First-principles data

r2SCAN predicts that O<sub>24</sub>Ti<sub>11</sub>Zr (space group Cm, monoclinic) has a bulk modulus of 194 GPa. HSE06, as a correction to r2SCAN+U+rVV10 gives Ni<sub>4</sub>O<sub>11</sub>Re<sub>2</sub> (0001) (space group P321, trigonal) an ionisation energy by HSE06 of 7.31 eV and an electron affinity by HSE06 at the most stable face of 4.68 eV. PBEsol gives Bi<sub>2</sub>CaPb<sub>2</sub> (space group R-3m, rhombohedral) a shear modulus of 17 GPa and a Young's modulus of 44 GPa. an optimally tuned hybrid (PBE-based) predicts that Ba<sub>3</sub>Ge<sub>2</sub>Si<sub>2</sub>Te (space group I-42m, tetragonal) has a tuned share of exact exchange at short range of 28.6 % and a spread of the Wannier function that it's tuned on of 6.04 Å². r2SCAN+rVV10 gives Ba<sub>3</sub>Ga<sub>12</sub>La<sub>5</sub> (space group R-3m, rhombohedral) a density of 5.71 g/cm³, a cohesive energy of 3.91 eV/atom and a states at Fermi level of 0.575 per eV per atom. r2SCAN+U with independent particles and r2SCAN+U's gap, at long wavelengths predicts that Ca<sub>4</sub>Ni<sub>3</sub>O<sub>28</sub>P<sub>8</sub>V (space group P1, triclinic) (gap: own, wavelength: 589, thickness: 500) has a long-wave refractive index by independent particles of 1.74 and a long-wave birefringence by independent particles of 0.033. r2SCAN predicts that a neutral Ca vacancy in Ca2Ir2Sn (space group C2/c) (Ca-rich) has a formation energy of 3.5 eV. r2SCAN gives CsF<sub>6</sub>Nb (space group R-3, rhombohedral) a density of 3.89 g/cm³, an energy above competing phases of -39 meV/atom and a cohesive energy of 4.98 eV/atom. PBEsol predicts that Au<sub>2</sub>Hf<sub>2</sub>OsTa<sub>2</sub>Ti (001) (space group Pmma, orthorhombic) has a surface energy of 1.6 J/m2. HSE06 predicts that ZnMo2O7 (space group P21) has a calculated band gap of 4.9 eV. r2SCAN predicts that As<sub>2</sub>Co<sub>5</sub>Ga<sub>2</sub> (space group R-3m, rhombohedral) has a shear modulus of 25 GPa and a Young's modulus of 64 GPa. r2SCAN gives CsKN<sub>16</sub>Sc<sub>8</sub>YZr<sub>5</sub> (space group P2/m, monoclinic) a net magnetic moment of 0.0 μB/atom. r2SCAN gives N<sub>9</sub>Ti<sub>12</sub>Zn<sub>8</sub> (001) (space group P-1, triclinic) (remark: on (001), next to Zn) a barrier to splitting gaseous H2 in r2SCAN of 1.49 eV, an energy of H2's fragments side by side in r2SCAN of 0.85 eV and a transition-state energy for splitting H2 in r2SCAN of 1.49 eV. r2SCAN gives LaRu<sub>3</sub>Si<sub>2</sub> (space group P6/mmm, hexagonal) a formation energy of -0.7 eV/atom. r2SCAN gives Au<sub>4</sub>Hf<sub>2</sub>N (0001) (space group P-3m1, trigonal) a work function of 5.0 eV. r2SCAN gives SiW<sub>8</sub>Zn (space group P4/nmm, tetragonal) a volume of 15 Å³/atom.